DFT results

ScZnIn (P6₃mc) by DFT (r2SCAN) => D(E) averaged from about 0.4 eV below to about 0.4 eV above EF 0.277 states/eV per atom
RhAl₃ (P6₃/mmc) by SG4 => D(E) averaged from about 0.4 eV below to about 0.4 eV above EF 0.224 states/eV per atom
L12 Fe3Ga (Pm-3m), Sc substituting for Ga, 1 in 8 by BEEF-vdW => D(E) averaged from about 0.4 eV below to about 0.4 eV above EF 0.659 states/eV per atom, spin polarization around the Fermi energy -54.25 %, total magnetization of the cell 55.65 μ_B, largest local spin magnetic moment μ_spin 2.394 μ_B
Pd8In2Bi (Cmmm), Zn substituting for In, 1 in 6 by r2SCAN+SOC => D(E) averaged from about 0.4 eV below to about 0.4 eV above EF 0.477 states/eV per atom